DFT results

CmV(PO₄)₂ in C2, No. 5
functional: r2SCAN+U shifted to the HSE06 gap
absorption threshold for vertical transitions at α = 1 μm⁻¹: 4.87 eV
computed energy difference ΔE (absorption onset minus band gap): 1.40 eV
absorption threshold for vertical transitions at α = 10 μm⁻¹: 5.10 eV
direct absorption coefficient at 589 nm: 0.00 per μm
ideal solar cell efficiency for a 0.5 μm thick absorber with direct absorption only: 0.2 %

Pd4Si in Cmmm
functional: DFT-r2SCAN
average partial charge on palladium by Bader partitioning: -0.28 e
average partial charge on silicon by Bader partitioning: 1.11 e

RbGeTe₃ in P1̄, No. 2
functional: r2SCAN+rVV10
⟨V_Bader⟩(Rb): 30.1 Å3
⟨V_Bader⟩(Ge): 19.7 Å3
⟨V_Bader⟩(Te): 45.1 Å3

Cu₃Rh₂Ni₄ in C2/m, No. 12
functional: DFT-r2SCAN
⟨V_Bader⟩(Ni): 10.9 Å3
⟨V_Bader⟩(Rh): 14.8 Å3
⟨V_Bader⟩(Cu): 10.7 Å3

CoFe₂V in F4̄3m, No. 216
functional: DFT-r2SCAN
average partial charge on vanadium by Bader partitioning: 0.98 e
average partial charge on iron by Bader partitioning: -0.20 e
average partial charge on cobalt by Bader partitioning: -0.58 e

AuBaTe₂ in I4̄2d, No. 122
functional: r2SCAN+rVV10
remark: metallic, and in good metals electrons carry most of the heat
B/G ratio: 5.14
speed of sound (longitudinal): 2.65 km/s
transverse sound velocity: 1.04 km/s
average speed of sound: 1.18 km/s
Debye temperature (Θ_D): 110 K
glass limit of κ_lat: 0.26 W/(m K)

Ti₃O in P3̄1c, No. 163
functional: DFT-r2SCAN
(ρλ)_max (worst transport axis): 50.8 ×10⁻¹⁶ Ω m²

C₁₅H₉BrMnN₃O₃ in P1̄, No. 2
functional: r2SCAN+rVV10 shifted to the HSE06 gap
refractive index nearly perpendicular to (100) at a wavelength of 589 nm: 1.76
refractive index at 34° from [001] at a wavelength of 589 nm: 2.04
refractive index for 589 nm light polarised at an angle of 31° to the b-axis: 2.29

Fe₂As₃P in Pm, No. 6
functional: DFT-r2SCAN
CB effective mass m_e* at 3° from the a* direction: 1.0 m0
electron effective mass along the b axis: 1.1 m0
electron m* at 3° relative to the c axis: 2.9 m0

C₂₂H₂₈N₂O₄ in P1̄, No. 2
functional: r2SCAN+rVV10
minimum hydrogen–oxygen bond distance d_min: 1.03 angstrom
minimum carbon–hydrogen bond distance d_min: 1.08 angstrom
minimum carbon–nitrogen bond distance d_min: 1.28 angstrom
minimum carbon–oxygen bond distance d_min: 1.34 angstrom
distance between nearest carbon atoms: 1.38 angstrom

Cs2HgSe2 in Pbam
functional: r2SCAN+rVV10
⟨V_Bader⟩(Cs): 39.3 Å3
⟨V_Bader⟩(Hg): 38.5 Å3
⟨V_Bader⟩(Se): 41.2 Å3

AlY in Cmcm, No. 63
functional: DFT-r2SCAN
ε″ (interband, 0.5 eV): 47
ε″ (interband, 0.75 eV): 42
ε″ (interband, 1 eV): 39
ε″ (interband, 1.25 eV): 32
ε″ (interband, 1.5 eV): 31
ε″ (interband, 2 eV): 19

Al₆Ga₂Cu in Immm, No. 71
functional: DFT-r2SCAN
Drude plasma energy ħΩ_p: 6.25 eV
r.m.s. Fermi speed: 9.97 ×10⁵ m/s
interconnect figure of merit ρλ: 13.0 ×10⁻¹⁶ Ω m²
minimum plasma frequency: 6.06 eV
maximum Drude plasma frequency: 6.37 eV
ρ × λ (best axis): 12.6 ×10⁻¹⁶ Ω m²

AlMnTe₄ in P2/m, No. 10
functional: r2SCAN+rVV10
barycentre of the filled part of the Te 5p band referenced to the Fermi energy: -2.55 eV

alpha-LiUO₆P
functional: r2SCAN shifted to the HSE06 gap
index of refraction at 589 nm along a principal axis tilted 37° from a: 1.76
refractive index for 589 nm light polarised at an angle of 33° to the b-axis: 1.81
refractive index at 51° from [001] at a wavelength of 589 nm: 1.84

Be₂MnPuH₈ in P3̄1m, No. 162
functional: DFT-r2SCAN
mean atomic volume: 7 Å³/atom

Li2Te2O5 in Pccn
functional: DFT-r2SCAN
energy separation ΔE to the next valence band: 0.00 eV

C₁₇H₁₂BrCl₄NO₂ in P2₁, No. 4
functional: r2SCAN+rVV10
2p orbital population per C atom (occupied states): 2.7
centre of gravity of the occupied C 2p states with respect to the top of the valence band: -4.98 eV
1s orbital population per H atom (occupied states): 0.7
centre of gravity of the occupied H 1s states with respect to the top of the valence band: -5.81 eV
2p orbital population per O atom (occupied states): 4.4
centre of gravity of the occupied O 2p states with respect to the top of the valence band: -4.08 eV

SnGaInY in Pmmm, No. 47
functional: DFT-r2SCAN
average partial charge on yttrium by Bader partitioning: 1.52 e
average partial charge on indium by Bader partitioning: -0.29 e
average partial charge on gallium by Bader partitioning: -0.56 e
average partial charge on tin by Bader partitioning: -0.67 e

CdLiSBr in P3m1, No. 156
functional: r2SCAN+rVV10
energy separation ΔE to the next valence band: 0.00 eV

Rb₂U₃O₂₀I₄ in P1̄, No. 2
functional: DFT-r2SCAN
stiffness matrix element C45: -1.0 GPa
stiffness matrix element C46: 1.0 GPa
stiffness matrix element C56: -4.0 GPa

CaSr₂Rb₃Cl₉ in P3̄m1, No. 164
functional: r2SCAN+rVV10
magnitude of the Ca quadrupole coupling constant: 0.151 MHz
highest Ca NQR frequency: 0.032 MHz

ScY₃K₄O₈ in R3̄m, No. 166
functional: DFT-r2SCAN
2p orbital population per O atom (occupied states): 5.1
centre of gravity of the occupied O 2p states with respect to the top of the valence band: -1.12 eV

SnInMgCa in Pmmm, No. 47
functional: DFT-r2SCAN
formation energy per atom: -0.4 eV per atom